First-principles data

Crystal & Case & Theory & Remark & Result \\
\hline
freestanding (112)-oriented tetragonal Hf$_{0.5}$Zr$_{0.5}$O$_{2}$ (P42/nmc) thin film with a thickness of 8 cation layers & alternating Hf/Zr planes, 2 F substituting for each of 2 O per 37 Å² per side, indexed to a 3.6 × 3.6 × 5.2 Å cell & one-shot HSE06 on r²SCAN+rVV10 orbitals and geometries & not checked against measurements; rough, as the bare film leaves this phase & substitution energy per O replaced with 2 F, relative to the clean slab, with HF as reactant and H$_{2}$O as by-product (negative if exothermic) -2.372 eV \\
unsupported (001) nanosheet comprising 8 cationic layers of orthorhombic Pca21-ZrO$_{2}$ & c-axis polarization, per 27 Å² cell: 1 extra OH⁻ on the positive side, 1 extra H⁺ on the negative side & HSE06 on r²SCAN+rVV10 geometries & not checked against measurements; rough, as the bare film leaves this phase & total-energy change per pair of compensating surface charges, relative to the bare film, with H$_{2}$O consumed (negative if favored) -0.510 eV \\